Computed values

crystal, case, method, remark, thermochemical threshold at 0 K [eV]
gas-phase ion-pair formation e⁻ + Cu(acac)(OH2) → Cu(OH2)⁺ + acac⁻ + e⁻, acac: acetylacetonato, B2GP-PLYP-D3(BJ)//ωB97X-D3(BJ), not checked against measurements, 7.45
gas-phase dissociative electron attachment e⁻ + TiCpBr → TiBr⁻ + Cp, -, r2SCAN-D4//ωB97X-D3(BJ), not checked against measurements, 3.52
appearance of H⁺ from gaseous SiH2(NH2) under electron impact (co-products: SiH(NH2) + 2 e⁻), -, CCSD(T)//ωB97X-D3(BJ), not checked against measurements, 15.75
gas-phase dissociative electron attachment e⁻ + AlMe2(OPh) → AlMe2⁻ + OPh, -, r2SCAN-D4//ωB97X-D3(BJ), not checked against measurements, 3.40
electron-impact dissociative attachment of RhI3 gas forming RhI2 and I⁻, -, CCSD(T)//ωB97X-D3(BJ), not checked against measurements; some of this molecule's thresholds have a large triples correction; a ground state's spin is unsure, -1.19
gas-phase dissociative ionization e⁻ + GeH2(iPr) → GeH2⁺ (as loosely held pieces) + iPr + 2 e⁻, -, B2GP-PLYP-D3(BJ)//ωB97X-D3(BJ), not checked against measurements, 10.65
dissociative attachment process e + TaO(NH2) → O + Ta(NH2)⁻ in the gas phase, -, CCSD(T)//ωB97X-D3(BJ), not checked against measurements, 7.83
the gas-phase dissociative electron attachment e⁻ + BMe2(NCO) → BMe(NCO) + CH3⁻, -, r2SCAN-D4//ωB97X-D3(BJ), not checked against measurements, 4.14
dissociative attachment process e + NbF4 → F + NbF3⁻ in the gas phase, -, ωB97M-V//ωB97X-D3(BJ), not checked against measurements; a ground state's spin is unsure, 4.63
the gas-phase dissociative electron attachment e⁻ + La(vinyl)Cl2 → La(vinyl)Cl + Cl⁻, -, CCSD(T)//ωB97X-D3(BJ), not checked against measurements, 1.78
the gas-phase dissociative electron attachment e⁻ + SiH3CH2SiH2Me → SiH3CHSiH2CH3⁻ + H, "parent molecule: 1,3-disilabutane", CCSD(T)//ωB97X-D3(BJ), not checked against measurements, 2.37
appearance of H⁺ from gaseous BH3(AsH3) under electron impact (co-products: BH2(AsH3) + 2 e⁻), -, B2GP-PLYP-D3(BJ)//ωB97X-D3(BJ), not checked against measurements, 17.56